Computed values

According to DFT (LDA), a (010)-oriented FeN₂ surface (Pnnm) (film thickness 6.8 Å) has an electronic DOS in a window of about ±0.2 eV centered on the Fermi energy of 0.889 states/eV per atom. At the DFT (LDA) level, MgInSnBi (P4mm) shows an electronic DOS in a window of about ±0.2 eV centered on the Fermi energy of 0.471 states/eV per atom. According to DFT-PBEsol, FePt4Pd4 (I4/mmm) has an electronic DOS in a window of about ±0.2 eV centered on the Fermi energy of 1.059 states/eV per atom, a spin polarization near the Fermi level of -7.22 %, an isotropic shear modulus μ (Hill approximation) of 81.57 GPa, a Young's modulus E in the Hill approximation of 219.5 GPa, an elastic stiffness constant C11 of 377.3 GPa and an elastic stiffness constant C12 of 139.3 GPa. At the MS-B86bl level, Co₂Pt₂NiAl (C2/m) shows an electronic DOS in a window of about ±0.2 eV centered on the Fermi energy of 0.714 states/eV per atom, a spin polarization near the Fermi level of -46.70 % and a highest spin moment of any atom of 1.901 μB. According to DFT-PBEsol, the (11-20) surface of Mg4IrPdIn2 (P-6m2) (6.9 Å film) (remark: doubtful) has an electronic DOS in a window of about ±0.2 eV centered on the Fermi energy of 0.604 states/eV per atom. According to DFT-PBEsol, a (11-20)-oriented SrMgZn₂Si₂ surface (P-3m1) (film thickness 4.2 Å) has an electronic DOS in a window of about ±0.2 eV centered on the Fermi energy of 0.167 states/eV per atom. According to DFT-r2SCAN, a (11-20)-oriented VGaO₂ surface (R-3m) (film thickness 6.9 Å) has an electronic DOS in a window of about ±0.2 eV centered on the Fermi energy of 0.558 states/eV per atom. According to DFT-HSE06, the (110) surface of YSc8 (I4/mmm) (13.8 Å film) has an electronic DOS in a window of about ±0.2 eV centered on the Fermi energy of 1.640 states/eV per atom. At the BEEF-vdW level, LaPdGaAl2 (Imm2) shows an electronic DOS in a window of about ±0.2 eV centered on the Fermi energy of 0.477 states/eV per atom. At the HISS+SOC level, a slab cut parallel to the (010) plane of MgPd₃P (thickness ≈ 8 Å, indices referred to the ordered cell, Hg substituted for the outermost Mg) shows an electronic DOS in a window of about ±0.2 eV centered on the Fermi energy of 0.376 states/eV per atom. According to SG4, a (311)-oriented Ti₃Sb surface (Pm-3m) (film thickness 12.4 Å) has an electronic DOS in a window of about ±0.2 eV centered on the Fermi energy of 1.278 states/eV per atom. At the optB88-vdW level, a (100)-oriented TiNb₄ surface (C2/m) (film thickness 6.7 Å) shows an electronic DOS in a window of about ±0.2 eV centered on the Fermi energy of 1.319 states/eV per atom. At the TM level, a (110) film of Ca3Pd2Au (about 7 Å thick, with Hg for the outermost Au) (remark: doubtful) shows an electronic DOS in a window of about ±0.2 eV centered on the Fermi energy of 0.379 states/eV per atom. According to DFT-r2SCAN, a (10-10)-oriented Nb₂CuAl₃ surface (P6₃/mmc) (film thickness 8.8 Å) has an electronic DOS in a window of about ±0.2 eV centered on the Fermi energy of 0.567 states/eV per atom. According to DFT-r2SCAN, the (001) surface of Mg2Au2Ag3 (C2/m) (12.9 Å film) has an electronic DOS in a window of about ±0.2 eV centered on the Fermi energy of 0.347 states/eV per atom. According to BEEF-vdW, a (11-20)-oriented NiAgAl₃ surface (R3m) (film thickness 4.2 Å) (remark: doubtful: the cells may differ in a second way, such as a distortion that only some of them made, so their differences needn't come from the stated change) has an electronic DOS in a window of about ±0.2 eV centered on the Fermi energy of 0.739 states/eV per atom.